Simulation summary

- AgGaTeS (space group Cc), (221) surface, ending in AgGa2Te2S over S, from the bulk band edges: DFT-HSE06 ionization energy 5.9 eV
- LiCrSi$_{2}$O$_{6}$ pyroxene (space group P2$_{1}$/c), (010) surface plane, outermost layer half a layer of Li$_{2}$O$_{4}$, subsurface CrSi$_{2}$O$_{2}$, O, O, O, O, CrSi$_{2}$O$_{2}$ and Li$_{2}$O$_{4}$, from the bulk band edges: r2SCAN+U ionization energy 7.8 eV
- AgZn$_{2}$AlTe$_{4}$ (space group I-42m), (110) surface plane, outermost layer AgAlTe$_{2}$, subsurface Te, from the bulk band edges: DFT-HSE06 ionization energy 5.6 eV
- Mn3(PO4)2 (space group P21/c), (011) surface, ending in half a plane of O over Mn, half a plane of O and P, from the bulk band edges: DFT-HSE06 ionization energy 7.1 eV
- normal spinel dimagnesium titanate, (100) surface plane, outermost layer half a layer of Mg$_{2}$O$_{4}$, subsurface Ti, from the bulk band edges: DFT-r2SCAN ionization energy 9.2 eV
- barium gallate (space group P6$_{3}$22), (0001) surface plane, outermost layer Ga, subsurface 3 O, from the bulk band edges: DFT-HSE06 ionization energy 7.4 eV
- SrAu$_{2}$O$_{4}$ (space group I4$_{1}$/a), (121) surface plane, outermost layer O, subsurface O and Sr, from the bulk band edges: DFT-r2SCAN ionization energy 5.9 eV
- Sb$_{8}$Se$_{9}$S$_{3}$ (space group P-1), (01-1) surface plane, outermost layer 2 Se, subsurface 2 Se, from the bulk band edges: DFT-HSE06 ionization energy 6.0 eV
- FeSn(PO4)2 (space group P21/m), (010) surface, ending in 2 O over FeSnP2O4, from the bulk band edges: r2SCAN+U ionization energy 6.6 eV
- Ba$_{3}$SrS$_{4}$ (space group P4/mmm), (001) surface plane, outermost layer BaS, subsurface BaS and BaS, from the bulk band edges: DFT-HSE06 ionization energy 4.9 eV
- Be$_{2}$SnGeP$_{4}$ (space group I-4), (001) surface plane, outermost layer half a layer of BeSn, subsurface 2 P, from the bulk band edges: DFT-r2SCAN ionization energy 4.6 eV
- CdZnTe$_{2}$ (space group I-42d), (102) surface plane, outermost layer Te, subsurface Cd$_{2}$Zn$_{2}$Te$_{2}$, from the bulk band edges: DFT-HSE06 ionization energy 5.7 eV